Calculated properties

At the r²SCAN+rVV10 level, a-Hf-Nb-O (cation ratio Hf:Nb = 77:23) (remark: a learned potential made the glass; this method failed its lab check; its conductivities tend to be low) shows an AF thermal conductivity at 600 K of 0.974 W/m·K.
According to r²SCAN+rVV10, amorphous Zr58Ta30Nb12 oxide (remark: a learned potential made the glass; this method failed its lab check; its conductivities tend to be low) has an AF thermal conductivity at 100 K of 0.427 W/m·K, an AF thermal conductivity at 150 K of 0.602 W/m·K, an AF thermal conductivity at 200 K of 0.730 W/m·K, an AF thermal conductivity at 250 K of 0.823 W/m·K, an AF thermal conductivity at 400 K of 0.974 W/m·K and an AF thermal conductivity at 500 K of 1.02 W/m·K.
According to r²SCAN+rVV10, amorphous aluminum silicon barium oxide (Al0.72Si0.22Ba0.06O1.58) (remark: a learned potential made the glass; this method failed its lab check; its conductivities tend to be low) has an AF thermal conductivity at 100 K of 0.457 W/m·K, an AF thermal conductivity at 150 K of 0.699 W/m·K, an AF thermal conductivity at 200 K of 0.880 W/m·K, an AF thermal conductivity at 250 K of 1.01 W/m·K, an AF thermal conductivity at 400 K of 1.24 W/m·K and an AF thermal conductivity at 500 K of 1.31 W/m·K.
According to r²SCAN+rVV10, a-SiC1.258N0.968 (density 3.157 g/cm³) (remark: a learned potential made the glass; this method failed its lab check; its conductivities tend to be low) has an AF thermal conductivity at 600 K of 1.90 W/m·K.
At the r²SCAN+rVV10 level, amorphous hafnium yttrium silicon oxide (Hf0.74Y0.15Si0.11O1.925) (remark: a learned potential made the glass; this method failed its lab check; its conductivities tend to be low) shows an AF thermal conductivity at 600 K of 0.926 W/m·K.
At the r²SCAN+rVV10 level, a-Te-Si-Ge (37 at.% Si and 23 at.% Ge, balance Te) (remark: a learned potential made the glass; this method failed its lab check; its conductivities tend to be low) shows an AF thermal conductivity at 100 K of 0.137 W/m·K, an AF thermal conductivity at 150 K of 0.148 W/m·K, an AF thermal conductivity at 200 K of 0.154 W/m·K, an AF thermal conductivity at 250 K of 0.156 W/m·K, an AF thermal conductivity at 400 K of 0.160 W/m·K and an AF thermal conductivity at 500 K of 0.161 W/m·K.
At the r²SCAN+rVV10 level, amorphous aluminum zirconium oxide (Al0.61Zr0.39O1.695) (remark: a learned potential made the glass; this method failed its lab check; its conductivities tend to be low) shows an AF thermal conductivity at 100 K of 0.489 W/m·K, an AF thermal conductivity at 150 K of 0.742 W/m·K, an AF thermal conductivity at 200 K of 0.935 W/m·K, an AF thermal conductivity at 250 K of 1.08 W/m·K, an AF thermal conductivity at 400 K of 1.31 W/m·K and an AF thermal conductivity at 500 K of 1.39 W/m·K.
At the r²SCAN+rVV10 level, amorphous aluminum hafnium yttrium oxide (Al0.66Hf0.24Y0.1O1.62) (remark: a learned potential made the glass; this method failed its lab check; its conductivities tend to be low) shows an AF thermal conductivity at 600 K of 1.23 W/m·K.
According to r²SCAN+rVV10, a-Te-Se-As-Sb (24 at.% Se, 13 at.% As and 10 at.% Sb, balance Te) (remark: a learned potential made the glass; this method failed its lab check; its conductivities tend to be low) has an AF thermal conductivity at 600 K of 0.143 W/m·K.
At the r²SCAN+rVV10 level, a-Si0.255C0.745:H (6 at.% H, density 2.014 g/cm³) (remark: a learned potential made the glass; this method failed its lab check; its conductivities tend to be low) shows an AF thermal conductivity at 100 K of 0.378 W/m·K, an AF thermal conductivity at 150 K of 0.584 W/m·K, an AF thermal conductivity at 200 K of 0.738 W/m·K, an AF thermal conductivity at 250 K of 0.851 W/m·K, an AF thermal conductivity at 400 K of 1.04 W/m·K and an AF thermal conductivity at 500 K of 1.11 W/m·K.
At the r²SCAN+rVV10 level, amorphous Ge5S71Se24 (remark: a learned potential made the glass; this method failed its lab check; its conductivities tend to be low) shows an AF thermal conductivity at 600 K of 0.137 W/m·K.
At the r²SCAN+rVV10 level, amorphous tantalum niobium germanium oxide (Ta0.52Nb0.41Ge0.07O2.465) (remark: a learned potential made the glass; this method failed its lab check; its conductivities tend to be low) shows an AF thermal conductivity at 600 K of 0.784 W/m·K.